Simulation summary

crystal	symmetry	case	functional	remark	result
second transition state in the aqueous cleavage of the Si-Si bond of Si(OH)3-Si(SiH3)2GeH3 (a cluster model of SiGe) by HF	-	3 further explicit waters, etchant at 1 mol/L, associative path; at this point: Si-Si breaks	ωB97M-V/SMD//B3LYP-D4	-	Si(central)–Si(leaving) Wiberg index 0.25; IAO partial charge of the central Si 1.91 e; q<sub>IAO</sub>(leaving Si) -0.50 e
ordered Hf<sub>0.5</sub>Zr<sub>0.5</sub>O<sub>2</sub>	Pc, #7	La-Ga pair (LaZr–GaHf), -2 charge state, polar o-phase, Hf and Zr ordered on alternate (001) planes	r2SCAN	such values missed their lab check	O 1s binding energy shift relative to defect-free bulk in the initial-state approximation (single atom 3.9 Å from the defect centre) -0.49 eV; O 1s binding energy shift relative to defect-free bulk in the initial-state approximation (single atom 4.1 Å from the defect centre) -0.46 eV
reaction AlH(CH3)2* → Al(CH3)2* + H* on Al-terminated θ-CuAl2(001) precovered with 2.2 dmap per nm²	-	1.83 nm² cell, dmap: 1-dimethylamino-2-propoxide	optB88-vdW//rev-vdW-DF2	the same calculation in rev-vdW-DF2 missed its lab check on clean surfaces' barriers; the surface itself rearranges; it binds differently on the clean surface; the clean surface's cell may differ in width	ΔE<sub>a</sub>,app (covered − clean), with gas-phase reference states 0.19 eV
magnesium monoxide	Fm-3m, #225	Re substitutional on Mg (ReMg), most favourable atomic arrangement for each defect charge	r2SCAN	not checked against measurements	(1+/0) level relative to the valence band maximum 3.87 eV; pressure coefficient of the (+1/0) transition level relative to the valence band maximum -2 meV/GPa; pressure coefficient of the (+1/0) transition level relative to the conduction band, as depth below the CBM 63 meV/GPa
amorphous InGaZnO<sub>4</sub> quenched at 3 K/ps	-	O atom (bonded to 1 In, 1 Ga and 1 Zn; 2.54 Å from the defect) at interstitial H (charge +1; as a hydroxyl; nearest metals Ga at 2.2 Å, Zn at 2.4 Å, Zn at 2.4 Å, Zn at 2.5 Å and In at 2.7 Å)	r2SCAN	such values missed their lab check; a learned potential made the glass	¹⁷O QCC (C_Q) 4.43 MHz; η (EFG) 0.10
pristine Ru(0001)	-	adsorbed product of the step AlMe2* → AlMe* + Me* (earlier: AlMe3 monomer dissociates at its bond to Me), θ = 0.99 nm⁻²	r2SCAN on r2SCAN+rVV10 geometries	one Me had left the Al atom beforehand, which the equation doesn't show; the product may have lower forms	post-adsorption work function φ 3.93 eV
Ta2AlC	P63/mmc	V migration by the vacancy mechanism, on Al's site, paired with a vacancy of Al	RPBE on r2SCAN geometries	not checked against measurements; activation energies built on it missed their lab check	in-plane migration barrier, (001) plane 1.08 eV; highest saddle-point energy for solute jumps, relative to the most stable solute–vacancy pair 1.08 eV
H interstitial near the a-SiO<sub>2</sub>/β-Ga<sub>2</sub>O<sub>3</sub>(010) interface	-	3.4 Å from interface 1 in a-SiO<sub>2</sub>, bonded to 1 O for q = +1 and to 1 Si for q = -1	TASK	one site in one model; one charge is only metastable; its depth differs with its charge; the same calculation in HSE06 missed its lab check	ε(+1/0) above the β-Ga<sub>2</sub>O<sub>3</sub> valence band maximum 4.85 eV
hydroxylated α-Al<sub>2</sub>O<sub>3</sub>(0001) slab bearing 15.3 bridging OH per square nanometer of surface	-	band of the O-H stretch of hydrogen-bonded OH bonded to two Al (the lower in wavenumber of 2 such; one mode per cell) at the reacting site before the step O-H* + O-Hf(OH)3* → (O)2Hf(OH)2* + H2O (earlier: HfCl4 binds at O-H and loses Cl as HCl, then H2O replaces the grafted group's Cl with OH, releasing HCl (three times)), 1.4 nm² per periodic cell	PBEsol	not checked against measurements; rough, from few k-points	total in-plane IR intensity per cell (both components added) 650 km/mol
single Pt adatom at a close-packed step on vicinal W(110)	-	-	PBEsol	the same calculation in r2SCAN+rVV10 missed its lab check on barriers	E<sub>a</sub> for hopping on the upper terrace 0.661 eV; migration barrier along the step bottom, by hopping 0.480 eV; E<sub>a</sub> for step descent by hopping (initial state at the upper step edge) 0.678 eV; Ehrlich-Schwoebel (ES) barrier, hopping mechanism, as descent saddle minus terrace saddle 0.144 eV
the gas-phase protolysis Al(CH3)2Cl + HBr → Al(CH3)BrCl + CH4	-	-	ωB97X-D3(BJ)	-	internuclear separation of the reacting Al–C bond in the first reactant 1.94 Å; Mayer's bond order for the reacting aluminum-carbon bond in the first-listed reactant 1.10; Hirshfeld stockholder charge of the first reactant's aluminum atom 0.58 e; reacting H-Br bond distance in reactant 2 1.42 Å; Mayer bond order of the second reactant's reacting hydrogen–bromine bond 0.99
gas-phase oxidative addition of N2H4 to RuCl2(CO)2 to form Ru(NH2)2Cl2(CO)2	-	-	ωB97M-V//ωB97X-D3(BJ)	this method missed its lab check on transition metals' reaction enthalpies	enthalpy change of the reaction at 298 K -73.1 kJ mol⁻¹; Gibbs free energy change for the reaction at 100 °C and 1 bar -9.2 kJ mol⁻¹; Gibbs free energy change for the reaction at 200 °C and 1 bar 7.2 kJ mol⁻¹; Gibbs free energy change for the reaction at 300 °C and 1 bar 23.2 kJ mol⁻¹; Gibbs free energy change for the reaction at 400 °C and 1 bar 38.7 kJ mol⁻¹
the gas-phase abstraction SiH2I2 + SiCl3 → SiH2I + SiCl3I	-	-	transition-state theory with Eckart tunneling on ωB97M-V//ωB97X-D3(BJ)	-	common logarithm of the limiting high-pressure reaction probability per collision at 100 °C -7.1; common logarithm of the limiting high-pressure reaction probability per collision at 200 °C -6.6; common logarithm of the limiting high-pressure reaction probability per collision at 300 °C -6.3; common logarithm of the limiting high-pressure reaction probability per collision at 400 °C -6.1
aqueous oxidation of the Si-H bond of Si-H on the dimer of a nine-atom cage cut from Si(100) and capped with H (a cluster model of silicon) by peracetic acid	-	one-step oxidation, [etchant] = 1 M, 3 extra explicit H2O	ωB97M-V/SMD//B3LYP-D4	this method missed its lab check	implicit solvation term in ΔG‡ (25 °C) -13.9 kJ mol⁻¹; contribution of the zero-point energy change to the free energy of activation at 25 °C -2.0 kJ mol⁻¹; thermal enthalpy component of the free energy barrier at 25 °C 1.0 kJ mol⁻¹; −TΔS contribution to ΔG‡ at 25 °C 54.9 kJ mol⁻¹
the reaction ScCp2Cl(g) + 4 Al(C2H5)3(g) → Al3Sc(s) + AlCl(g) + 2 CpH(g) + 12 C2H4(g) + 5 H2(g)	-	-	CCSD(T) with measured sublimation enthalpies and rev-vdW-DF2's formation energy of the solid	-	ΔH<sub>r</sub> at 298 K 12.31 eV
monoclinic gallium sesquioxide	-	Li substitutional on Ga (LiGa), charge 0, spin 1, on the Ga site with 4 O at a mean 1.84 Å, about C1 symmetry, nucleus: Ga with 4 O at 1.82 to 1.89 Å, 3.54 Å from the atom with the most spin	r2SCAN on HSE06 geometries	-	⁶⁹Ga quadrupolar coupling constant C<sub>Q</sub> -22.5 MHz; ∫(ρ↑ − ρ↓) dV over the atom's Voronoi cell -0.007 electrons
pre-reactive complex of the abstraction IrH(PF<sub>3</sub>)<sub>4</sub> + CH<sub>3</sub> → Ir(PF<sub>3</sub>)<sub>4</sub> + CH<sub>4</sub> in the gas phase	-	doublet spin state	r2SCAN-D4//ωB97X-D3(BJ)	not checked against measurements; strong spin-orbit coupling is left out	relative enthalpy ΔH at 298 K (isolated reactants taken as zero) -3.9 kJ mol⁻¹
amorphous In-Ga-Zn-O (In:Ga:Zn = 2:3:1)	-	O atom (bonded to 2 Ga and 1 Zn; 3.57 Å from the defect) at interstitial H (charge +1; as a hydroxyl; nearest metals Zn at 2.3 Å, Zn at 2.4 Å, Ga at 2.4 Å, Ga at 2.5 Å and In at 3.0 Å)	r2SCAN	not checked against measurements; a learned potential made the glass; without the cell's charged background, about 0.2 eV higher per unit of positive charge; with the core hole its sign may differ	ΔE<sub>B</sub>(O 1s, initial state) with respect to the pristine-film O average -0.54 eV; defect-induced initial-state shift in the O 1s binding energy of the same atom 0.02 eV
the gas-phase ligand exchange Hf(CH3)2I2 + Al(CH3)3 → Hf(CH3)3I + Al(CH3)2I	-	-	collision-limit rate theory on PBE0-D3(BJ)//ωB97X-D3(BJ)	not checked against measurements; no saddle was found, and the real rate may be far lower	log10 of the upper-bound bimolecular rate constant in cm³/(molecule·s) at 100 °C (high-pressure limit) -12.8; log10 of the upper-bound bimolecular rate constant in cm³/(molecule·s) at 200 °C (high-pressure limit) -11.9; log10 of the upper-bound bimolecular rate constant in cm³/(molecule·s) at 300 °C (high-pressure limit) -11.3; log10 of the upper-bound bimolecular rate constant in cm³/(molecule·s) at 400 °C (high-pressure limit) -10.9
C interstitial defect in the vicinity of the nitrided SiO<sub>2</sub>/4H-SiC{0001} polar-face interface	-	5.6 Å into the amorphous SiO2 from interface 1, the Si face, (0001), of 4H-SiC against nitrided SiO2, bonded to 1 O + 1 Si at charge +2, bonded to 1 O + 2 Si at charge -1, Fermi level at the VBM of 4H-SiC, against graphite	r2SCAN	one site in one model; includes a wider rearrangement of the stack; not checked against measurements	formation energy (q = +1) 4.55 eV; formation energy (q = 0) 4.38 eV; formation energy (q = -1) 7.05 eV
bixbyite In2O3	Ia-3	interstitial F, charge -1, C3 symmetry	PBEsol at r2SCAN's lattice	-	average F–In bond length (3 bonds of the defect F, 80-site supercell, single k-point) 2.222 Å
amorphous In-Ga mixed oxide with a molar In-to-Ga ratio of 1:2	-	Ga atom (bonded to 4 O; 3.42 Å from the defect) at interstitial H (charge -1; as H on metal; nearest metals In at 1.8 Å, In at 1.9 Å, Ga at 2.6 Å, Ga at 3.0 Å and Ga at 3.1 Å)	r2SCAN	such values missed their lab check; a learned potential made the glass; usually not the lowest form at this charge; includes a lasting rearrangement of the glass	⁷¹Ga C_Q 19.7 MHz; η (EFG) 0.26
α-cristobalite SiO<sub>2</sub>(101) with a single-silanol surface concentration of 4.9 × 10¹⁴ cm⁻²	-	reaction Ta-O-H* + SiH(NMe2)3 → Ta-O-SiH(NMe2)2* + HNMe2 (next cycle's ligand exchange; following O-H* + TaCl5 → O-TaCl4* + HCl and then O-TaCl4* + H2O → O-TaCl3(OH)* + HCl and then O-TaCl3(OH)* + H2O → O-TaCl2(OH)2* + HCl and then O-TaCl2(OH)2* + H2O → O-TaCl(OH)3* + HCl and then O-TaCl(OH)3* + H2O → O-Ta(OH)4* + HCl; the grafted Ta is bonded to one O and one OH of the surface), A<sub>cell</sub> = 1.63 nm²	rev-vdW-DF2//r2SCAN+rVV10	r2SCAN+rVV10 missed its lab check on barriers; a barrierless path may exist; a higher saddle may lie on the way; the saddle covers only a later part of the step; the saddle covers only part of the step	reverse barrier from the adsorbed products 0.49 eV
wurtzite AlN	P63mc	C on N's site next to Zr on Al's site, charge +1, spin 1/2, about C3v symmetry, nucleus: Al with 3 N at 1.87 to 1.89 Å and 1 C at 1.97 Å, 1.97 Å from the atom with the most spin, mean of 3 alike	HSE06	the isotropic part lacks core polarization	principal ²⁷Al hyperfine coupling of smallest magnitude -19.5 MHz; aluminum-27 A-tensor principal value ranked second by magnitude -24.4 MHz; ²⁷Al principal hyperfine constant A<sub>ii</sub> (largest in magnitude) -25.4 MHz
amorphous In-Ga-Zn-O (In:Ga:Zn = 1:4:1)	-	O atom (bonded to 1 In and 3 Ga; 3.71 Å from the defect) at interstitial H (charge +1; as a hydroxyl; nearest metals Ga at 2.3 Å, Zn at 2.3 Å, Ga at 2.4 Å, Ga at 2.5 Å and In at 2.8 Å)	r2SCAN	not checked against measurements; a learned potential made the glass; without the cell's charged background, about 0.2 eV higher per unit of positive charge; with the core hole its sign may differ	ΔE<sub>B</sub>(O 1s, initial state) with respect to the pristine-film O average -0.10 eV; defect-induced initial-state shift in the O 1s binding energy of the same atom 0.13 eV
gas-phase dissociative electron attachment e⁻ + Mg(SiMe3)2 → Mg(SiMe3)⁻ + SiMe3	-	-	PBE0-D3(BJ)//ωB97X-D3(BJ)	not checked against measurements	thermodynamic threshold energy at 0 K 1.30 eV
Si-terminated MnP-type RhSi(011) with H substituted for one Rh atom 0.8 Å below the surface	-	b < a < c setting, H off-centre in the vacancy, vacancy formation included	BEEF-vdW on rescaled rev-vdW-DF2 geometries	the same calculation in rev-vdW-DF2 missed its lab check on pure metals; metastable, as the impurity lies lower away from the site	ΔE<sub>sub</sub> for H replacing Rh, gas-phase ½ H<sub>2</sub> and solid Rh references 2.42 eV; segregation energy ΔE<sub>seg</sub> referenced to a like site 3.3 Å beneath the surface (negative values favour this site) -0.62 eV
Pt monomer on bare NiAl(110)	-	-	r2SCAN+rVV10	this method missed its lab check on metal adatoms	ΔE<sub>ads</sub> from the free atom (negative = exothermic) -5.698 eV
B replacing a host Si atom at the Σ5 (210)[001] symmetric tilt GB of diamond-cubic Si	-	substituting for Si on the boundary plane, charge 0, one solute atom per 0.99 nm²	r2SCAN	not checked against measurements; a carrier is delocalized, so it depends on the cell's size	E<sub>seg</sub> relative to a substitutional site in bulk Si (negative if bound) 0.13 eV
reaction NiCp(NO)* → Ni(NO)* + (Cp)* on Ni-terminated δ-Ni2Si(100) (axes b < a < c) precovered with 7.6 H per nm²	-	slab cell with a surface area of 1.05 nm²	harmonic transition-state theory on RPBE//rev-vdW-DF2	the barrier may be too high, as the path starts above the reactants' lowest state; the layer rearranges into a higher form than its reference, and a lower one may exist; may be too fast, as any rise to the separated fragments isn't counted	log10(reaction probability per collision from the gas) at 300 °C, site blocking by the layer ignored -14.1
amorphous In-Ga mixed oxide with a molar In-to-Ga ratio of 2:1	-	O atom (bonded to 3 In; to 2 In and 1 Ga without the defect; 1.81 Å from the defect) at interstitial H (charge -1; as a hydroxyl; nearest metals In at 2.4 Å, In at 2.5 Å, In at 2.5 Å, In at 2.6 Å and Ga at 3.0 Å)	HSE06 on r2SCAN geometries	such values missed their lab check; a learned potential made the glass; metals trap two of the electrons, and in HSE06 such forms are almost never as stable as charge +1; includes a lasting rearrangement of the glass	¹⁷O QCC (C_Q) 5.32 MHz
amorphous In-Ga-Zn-O (In:Ga:Zn = 1:2:1)	-	In atom (neighbours O at 2.09, 2.10, 2.11, 2.20 and 2.26 Å; nearest metal In at 3.24 Å; 5.76 Å from the defect) at an O vacancy holding one H (charge 0; as H on metal; the missing O was bonded to 2 Ga and 1 Zn; nearest metals Ga at 1.7 Å, Ga at 1.9 Å, Zn at 2.6 Å, Ga at 3.0 Å and Ga at 3.2 Å)	LAK on r2SCAN geometries	not checked against measurements; a learned potential made the glass; it may ionize in a larger cell; the isotropic part lacks core polarization; this form is never the stable one in HSE06	A<sub>iso</sub>(¹¹⁵In) 158 MHz; smallest-magnitude eigenvalue of the In-115 hyperfine matrix 155 MHz; ¹¹⁵In hyperfine coupling tensor principal component (intermediate in magnitude) 156 MHz; A<sub>max</sub>(¹¹⁵In) (hyperfine principal value of largest magnitude) 164 MHz